Simulation summary

crystal, symmetry, functional, reflectance (589 nm) [%], 589 nm refractive index, 589 nm extinction coefficient, 193 nm refractive index, 193 nm extinction coefficient
tetragonal Ag6GeSO8, "I41/amd, #141", DFT (PBEsol), 23.29, 2.709, 0.608, 2.004, 0.874
AgCl4, C2/m, r2SCAN+D3(BJ), 11.33, 1.443, 0.736, 2.002, 0.097